First-principles data

## barium zinc fluoride [Cmc2₁, No. 36]
r²SCAN+rVV10 results
lowest zone-center optical phonon frequency: 58 cm⁻¹
ω_max(Γ) with LO–TO splitting: 513 cm⁻¹

## trigonal kalsilite (KAlSiO₄)
HSE results
optical permittivity ε_opt: 2.30
lowest zone-center optical phonon frequency: 23 cm⁻¹
ω_max(Γ) with LO–TO splitting: 1130 cm⁻¹

## Nd3Te4 [I-43d]
r²SCAN, Reuss's bound at 300 K results
Reuss bulk modulus K_R at room temperature (r2SCAN): 50.3 GPa

## SrPd₃Zn₂ (213̄0) [P6/mmm, No. 191]
r²SCAN results
γ_surf: 1.2 J/m²

## ScVO₂(SO₃)₂ [P2₁/c, No. 14]
strained cells' levels (r²SCAN, without spin-orbit coupling) results
electron deformation potential: 1.1 eV

## MgSc2Te4 [Fd-3m], temperature: 300
Boltzmann equation in PET-MAD, on a structure that the potential relaxed and DFT didn't results
Tr(κ_L)/3 at room temperature (BTE, ML interatomic potential): 4.19 W/m·K
largest principal value of the lattice thermal conductivity tensor at room temperature (machine learning interatomic potential, phonon BTE): 4.19 W/m·K
min. principal κ_L (300 K, BTE, MLIP): 4.19 W/m·K
lattice thermal conductivity anisotropy ratio κ_max/κ_min at room temperature (BTE, machine-learned potential): 1.00
isotopically pure mean κ_L at room temperature (MLIP, BTE): 4.26 W/m·K
mean frequency-normalised phonon linewidth at room temperature from MLIP-based Boltzmann transport: 1.23 %

## ordered Mg₀.₈Cd₀.₂Se [P3m1, No. 156]
r²SCAN+rVV10, at 0 K, by one route results
spontaneous polarisation: 50.1 μC/cm2

## Ta₃Ni₇ (001) [P1̄, No. 2], spin-restricted
r²SCAN+rVV10 results
γ_surf: 3.1 J/m²

## Al₅Sb₃Te₃ [Pmm2, No. 25]
MPB, on r²SCAN+rVV10 with the gap of HSE06 results
remark: the shortest wavelength that was tried
shortest anomalous-dispersion wavelength λ_min of a waveguide: 920 nm

## BaHg2Sn2 [P4/nmm], (112) surface
r²SCAN results
γ_surf: 0.5 J/m²

## Ba2ZnO3 [C2/c], element: O, site: O4
the Bethe-Salpeter equation for an X-ray absorption spectrum (on r²SCAN's bands) results
remark: at one of O's 4 sites
BSE absorption cross-section at the first O K-edge peak: 1.96 Mb

## NiZnAl4 [P4/mmm]
r²SCAN results
shear modulus G: 59 GPa
E: 147 GPa

## Ca₂Ge₃O₈ [C2/m, No. 12]
Boltzmann equation in r²SCAN+rVV10 results
off-diagonal share of the lattice thermal conductivity at room temperature from r2SCAN Boltzmann transport: 5.57 %
ratio of κ_L in the most conductive direction to that in the least conductive at room temperature (Boltzmann transport, r²SCAN): 1.65
lattice thermal conductivity along the least conductive direction at room temperature (dispersion-corrected r2SCAN): 6.87 W/m·K
mean phonon Γ/ω at room temperature (r2SCAN BTE): 2.27 %
isotropic average of the lattice thermal conductivity tensor at room temperature (Boltzmann transport, r2SCAN meta-GGA): 8.54 W/m·K

## Pt₂In₃ [P3̄m1, No. 164]
GGA-PBEsol results
smallest principal value of the phonon-limited resistivity tensor at room temperature with spin-orbit coupling (SOC): 8.82 μΩ·cm
ρ_max/ρ_min over crystal directions (SOC included): 2.02
Ziman resistivity ρ_e-ph at T = 77 K with spin-orbit coupling (SOC): 2.21 μΩ·cm
phonon-limited TCR at room temperature with SOC: 0.344 % per K
Drude relaxation time at room temperature with spin-orbit coupling: 18.3 fs
ħω_p (PBEsol+SOC): 5.02 eV

## Ag₂MnSiSe₄ (101) [Pc, No. 7]
r²SCAN results
γ_surf: 0.4 J/m²

## TiGeO₄ [Cmmm, No. 65]
Boltzmann equation in r²SCAN results
off-diagonal share of the lattice thermal conductivity at room temperature from r2SCAN Boltzmann transport: 2.56 %
ratio of κ_L in the most conductive direction to that in the least conductive at room temperature (Boltzmann transport, r²SCAN): 2.18
lattice thermal conductivity along the least conductive direction at room temperature (BTE, r2SCAN): 12.69 W/m·K
mean phonon Γ/ω at room temperature (r2SCAN BTE): 2.34 %
isotropic average of the lattice thermal conductivity tensor at room temperature (Boltzmann transport, r2SCAN meta-GGA): 18.85 W/m·K
average lattice thermal conductivity at room temperature for a grain size of 20 nm (r2SCAN): 8.57 W/m·K

## Zr₅Sn₃B [P6₃/mcm, No. 193]
r²SCAN, from the optical spectrum results
plasma frequency of the Drude term: 2.71 eV

## Zr3Si [P42/n], (210) surface
r²SCAN results
E_vac − E_F: 3.6 eV

## HgSn₂Bi₂ [I4/mmm, No. 139]
r²SCAN+rVV10, with independent particles results
extinction coefficient κ of the film at a wavelength of 248 nm: 2.86
n_film(248 nm): 0.88

## CaMnSi [P4/nmm, No. 129]
HSE results
phonon mean free path at 50% cumulative lattice thermal conductivity at room temperature (BTE, HSE06): 44.5 nm
4ph share of the total scattering rate of heat-carrying phonons at room temperature (HSE06 phonon BTE): 4.4 %

## ordered CuGaTe₁.₅Se₀.₅ [C2, No. 5]
HSE results
computed band gap E_g: 1.3 eV

## YAgF₄ [P4/mmm, No. 123]
PBE0 results
optical permittivity ε_opt: 2.42
lowest zone-center optical phonon frequency: 76 cm⁻¹
ω_max(Γ) with LO–TO splitting: 441 cm⁻¹

## Nb₄GaC₃ (101̄1) [P6₃/mmc, No. 194]
r²SCAN results
γ_surf: 2.3 J/m²

## ScGaO₃ [C2/m, No. 12]
r²SCAN results
maximum eigenvalue of the hole effective-mass tensor: 10 mₑ
energy separation to the next band at the valence band maximum: 0.28 eV
minimum energy spacing between the highest and second-highest valence bands near the band edge: 0.22 eV
energy separation between the VBM and the opposite-spin valence band edge: 0.00 eV